Calculated properties

GaAlSb2 in P-4m2, interstitial Cr, an ordered alloy, with the pure elements as reservoirs
functional: r2SCAN+rVV10 with HSE06 band edges
remark: a lower state may be missing; not checked against measurements
formation energy with Fermi level in mid gap: 1.50 eV
most stable charge with Fermi level in mid gap: 1 e

luzonite Ga0.75Al0.25As in P-43m, cubic, Mo_{Ga}, ordered compound, μ_i set to the pure elements
functional: HSE06
remark: a hybrid suits this metal reservoir poorly; not checked against measurements
formation energy with Fermi level in mid gap: 2.79 eV
most stable charge with Fermi level in mid gap: 1 e
formation energy with Fermi level at valence band top (charge +1): 1.95 eV
formation energy with Fermi level at valence band top (charge 0): 2.80 eV
formation energy with Fermi level at valence band top (charge -1): 4.17 eV